First-principles data

zinc-blende GaAs (F-43m), Se on As's site, in its lowest form at each charge by r2SCAN => relaxation volume (charge +1, Fermi level at the valence band top) 4.4 Å³, relaxation volume (charge +1, Fermi level at the conduction band bottom) 22.1 Å³, slope of the formation energy with tensile biaxial strain in the (001) plane (charge +1, Fermi level at the valence band top) -23 meV/%, slope of the formation energy with tensile strain under uniaxial stress along [110] (charge +1, Fermi level at the valence band top) -11 meV/%
Si-I, Zn–Zn defect pair (Zn_Si–Zn_Si), energetically preferred configuration in each charge state by DD-r2SCAN (remark: the spin is unsure) => relaxation volume (charge 0) 5.2 Å³, slope of the formation energy with tensile biaxial strain in the (001) plane (charge 0) -41 meV/%, slope of the formation energy with tensile strain under uniaxial stress along [110] (charge 0, minimum over orientations) -52 meV/%, slope of the formation energy with tensile strain under uniaxial stress along [110] (charge 0, maximum over orientations) 14 meV/%
sapphire (Al2O3), Zr–H defect pair (Zr_Al–H_i), energetically preferred configuration in each charge state by HSE06 (remark: not checked against measurements) => relaxation volume (charge -1, Fermi level at the valence band top) 15.7 Å³, relaxation volume (charge -1, Fermi level at the conduction band bottom) 7.5 Å³
IrSi (Pnma), diffusion of interstitial S, S replacing and ejecting Si, highest-energy saddle for (100) in-plane diffusion, first shell 3 Si + 2 Ir, host Si atoms displaced from lattice sites by r2SCAN (remark: rough, from a coarse k-mesh) => relaxation volume 17.5 Å³
rhombohedral LaAlO3 (R-3c), Si on Al's site next to a vacancy of La, in its lowest form at each charge by HSE06 (remark: rough, as the host's stress is far from linear; not checked against measurements) => relaxation volume (charge -1, Fermi level at the valence band top) -6.2 Å³, relaxation volume (charge -1, Fermi level at the conduction band bottom) -4.8 Å³
4H-SiC (P63mc), vanadium (V, which isn't a vacancy) on Si's site next to a vacancy of C, in its lowest form at each charge by HSE06 (remark: not checked against measurements) => relaxation volume (charge -1, Fermi level at the valence band top) -1.3 Å³, relaxation volume (charge -1, Fermi level at the conduction band bottom) -1.7 Å³, slope of the formation energy with tensile biaxial strain in the (001) plane (charge -1, Fermi level at the valence band top) -122 meV/%, slope of the formation energy with tensile strain under uniaxial stress along [100] (charge -1, Fermi level at the valence band top) -48 meV/%
RuAl (Pm-3m), I trapped at a vacancy of Al, I next to 8 Ru and 6 Al by r2SCAN (remark: rough, from a coarse k-mesh) => relaxation volume 6.8 Å³
wurtzite AlN (P6_3mc), Ti–Y defect pair (Ti_Al–Y_Al), energetically preferred configuration in each charge state by DD-r2SCAN (remark: not checked against measurements) => relaxation volume (charge -1, Fermi level at the valence band top) 19.2 Å³, relaxation volume (charge -1, Fermi level at the conduction band bottom) 12.2 Å³, slope of the formation energy with tensile biaxial strain in the (001) plane (charge -1, Fermi level at the valence band top) -694 meV/%, slope of the formation energy with tensile strain under uniaxial stress along [100] (charge -1, Fermi level at the valence band top, minimum over orientations) -253 meV/%, slope of the formation energy with tensile strain under uniaxial stress along [100] (charge -1, Fermi level at the valence band top, maximum over orientations) -244 meV/%
ordered Hf0.5Zr0.5O2 (Pc), Mg–vacancy defect pair (Mg_Hf–v_O), ordered alloy, ground-state structure in each charge state by r2SCAN (remark: not checked against measurements) => relaxation volume (charge -1, Fermi level at the valence band top) 0.6 Å³, relaxation volume (charge -1, Fermi level at the conduction band bottom) -1.5 Å³
α-Ge, substitutional Te dopant (Te_Ge), energetically preferred configuration in each charge state by HSE06 => relaxation volume (charge +2, Fermi level at the valence band top) 18.1 Å³, relaxation volume (charge +2, Fermi level at the conduction band bottom) 34.3 Å³, slope of the formation energy with tensile biaxial strain in the (001) plane (charge +2, Fermi level at the valence band top) -106 meV/%, slope of the formation energy with tensile strain under uniaxial stress along [110] (charge +2, Fermi level at the valence band top) -52 meV/%
hexagonal La2O3 (P-3m1), Sr on La's site next to interstitial H, in its lowest form at each charge by r2SCAN (remark: not checked against measurements) => relaxation volume (charge 0) 5.2 Å³, slope of the formation energy with tensile biaxial strain in the (001) plane (charge 0) -97 meV/%, slope of the formation energy with tensile strain under uniaxial stress along [100] (charge 0, minimum over orientations) -47 meV/%, slope of the formation energy with tensile strain under uniaxial stress along [100] (charge 0, maximum over orientations) 0 meV/%
o-HfO2 (Pca2_1), Mg–Y defect pair (Mg_Hf–Y_Hf), energetically preferred configuration in each charge state by HSE06 (remark: not checked against measurements) => relaxation volume (charge -1, Fermi level at the valence band top) 7.5 Å³, relaxation volume (charge -1, Fermi level at the conduction band bottom) 6.1 Å³, slope of the formation energy with tensile biaxial strain in the (001) plane (charge -1, Fermi level at the valence band top) -56 meV/%, slope of the formation energy with tensile strain under uniaxial stress along [100] (charge -1, Fermi level at the valence band top) 66 meV/%
Ru2Al3 (I4/mmm), He interstitial defect (He_i), alternative low-energy configuration, He coordinated to 1 Al and 1 Ru, 1.14 Å from the closest Al site of the defect-free lattice by r2SCAN (remark: rough, from a coarse k-mesh) => relaxation volume 9.9 Å³
NbN (P-6m2), O bound to the Nb vacancy, O adjacent to 2 Nb and 4 N by r2SCAN (remark: rough, from a coarse k-mesh) => relaxation volume 1.3 Å³
bixbyite In2O3, Mg–Zr defect pair (Mg_In–Zr_In), energetically preferred configuration in each charge state by HSEsol (remark: not checked against measurements) => relaxation volume (charge 0) -5.0 Å³, slope of the formation energy with tensile biaxial strain in the (001) plane (charge 0, minimum over orientations) 49 meV/%, slope of the formation energy with tensile biaxial strain in the (001) plane (charge 0, maximum over orientations) 61 meV/%, slope of the formation energy with tensile strain under uniaxial stress along [110] (charge 0, minimum over orientations) 12 meV/%, slope of the formation energy with tensile strain under uniaxial stress along [110] (charge 0, maximum over orientations) 24 meV/%
Ti2N (P4_2/mnm), He interstitial defect (He_i), minimum-energy helium site excluding zero-point vibrations, neighbors: 4 Ti, 1 N by r2SCAN (remark: rough, from a coarse k-mesh) => relaxation volume 3.5 Å³